Simulation summary

Calculations on HfSnSSe3 [P3m1] with PBE+D3(BJ) (remark: doubtful: the gap is so narrow that the bands may be inverted) yield a direction-averaged hole mass m_h (harmonic mean) of 0.268 mₑ.

Calculations on wurtzite-derived MgGeN2 with r2SCAN yield a direction-averaged hole mass m_h (harmonic mean) of 0.599 mₑ.

With optB88-vdW, we obtain for Ba3Ti2PbO9 [Cmmm] a direction-averaged hole mass m_h (harmonic mean) of 1.339 mₑ.

Calculations on Li2NbSbO6 [R-3] with PBE yield a direction-averaged hole mass m_h (harmonic mean) of 2.165 mₑ, a Hill shear modulus of 98.35 GPa, a Young's modulus (Voigt–Reuss–Hill average) of 240.3 GPa, an elastic tensor component C11 of 266.3 GPa and an elastic tensor component C12 of 54.02 GPa.

Calculations on Sn3GeSi2N8 [Pm] with PBEsol+D3 (remark: doubtful) yield a direction-averaged hole mass m_h (harmonic mean) of 2.767 mₑ.

Calculations on Ga4Te2SeS [P3m1] with LDA (remark: doubtful: the gap is so narrow that the bands may be inverted) yield a direction-averaged hole mass m_h (harmonic mean) of 0.206 mₑ.

Calculations on YIn2N3 [C2/c] (ε_biax = -4.5% in the (001) plane) with PBEsol (remark: doubtful) yield a direction-averaged hole mass m_h (harmonic mean) of 0.675 mₑ.

Calculations on InScZnO4 [R3m] with LDA (remark: doubtful) yield a direction-averaged hole mass m_h (harmonic mean) of 1.841 mₑ.

With PBEsol, we obtain for Al6PAs5 [Pm] (ε_biax = -4.5% in the (001) plane) a direction-averaged hole mass m_h (harmonic mean) of 0.266 mₑ, a strain energy per atom of 50.06 meV per atom and an average of the two in-plane principal stresses (tension taken as positive) of -8.316 GPa.

Calculations on monoclinic HfO2 [P21/c] (+3% (001) biaxial strain, out-of-plane dimension fixed) with PBEsol (remark: doubtful) yield a direction-averaged hole mass m_h (harmonic mean) of 2.292 mₑ and a strain energy per atom of 32.05 meV per atom.

With PBEsol, we obtain for In2VPO8 [Amm2] (ε_biax = +2.4% in the (001) plane) a direction-averaged hole mass m_h (harmonic mean) of 1.622 mₑ, a strain energy per atom of 8.403 meV per atom and an average of the two in-plane principal stresses (tension taken as positive) of 4.486 GPa.

With PBEsol+U, we obtain for HfZrGeO6 [P3m1] a direction-averaged hole mass m_h (harmonic mean) of 0.965 mₑ.

With GLLB-SC, we obtain for GaB3N2As2 [Pmm2] (P = 4 GPa) a direction-averaged hole mass m_h (harmonic mean) of 0.273 mₑ.

With rVV10, we obtain for AgNO2 [Imm2] (uniaxial strain ε = +2.4% along [100]) a direction-averaged hole mass m_h (harmonic mean) of 1.761 mₑ, a strain energy per atom of 0.362 meV per atom and a σ (uniaxial, tension positive) of 0.321 GPa.

With LDA, we obtain for ScB7N8 [Amm2] a direction-averaged hole mass m_h (harmonic mean) of 4.904 mₑ.

With SCAN, we obtain for SnGeSTe [R3m] (remark: doubtful) a direction-averaged hole mass m_h (harmonic mean) of 0.134 mₑ.